PET-MAD-S 1.6 (machine-learned potential) run on P₂SrZn₂ (P3̄m1, #164) finished: lowest optical-branch frequency at the BZ center (negative for an imaginary mode) = 91.97 1/cm
PBE+D3(BJ) run on HfS₃SeSn (Cm, #8), -1% biaxial strain in the (001) plane (remark: doubtful) finished: D(E) averaged from about 0.2 eV below to about 0.2 eV above EF = 0.118 states/eV per atom
PBE run on LuO₈Si₂Ta (I4̄, #82), +1.2% biaxial strain in the (001) plane finished: a-axis lattice constant = 4.800 angstrom, c lattice constant = 10.49 angstrom, theoretical density = 7.421 g cm⁻³, mean nearest-neighbour distance = 1.755 angstrom, smallest first-neighbour distance of oxygen = 1.672 angstrom, d_max from O to its first coordination shell = 1.679 angstrom
PBE+D3(BJ) run on Ga₂In₂SSe₃ (P3m1, #156), -1% biaxial strain in the (0001) plane finished: a-axis lattice constant = 3.812 angstrom, c lattice constant = 16.28 angstrom, theoretical density = 5.170 g cm⁻³, mean nearest-neighbour distance = 2.532 angstrom, smallest first-neighbour distance of selenium = 2.490 angstrom, d_max from Se to its first coordination shell = 2.613 angstrom
SCAN run on B₂Mo₃P₂W₃ (Amm2, #38) finished: D(E) averaged from about 0.2 eV below to about 0.2 eV above EF = 0.504 states/eV per atom
r2SCAN run on CrGe₃Y (P6₃/mmc, #194) finished: magnetic moment per atom = 0.34 Bohr magnetons per atom
PET-OMat-S (machine-learned potential) run on ordered Sn₀.₃₇₅Si₀.₆₂₅ (Cmm2, #35), +2% uniaxial strain along [100] finished: mean atomic volume = 25.9 Å3/atom
PBE run on Co₂O₄Ru (Imma, #74) finished: mean atomic volume = 10.2 Å3/atom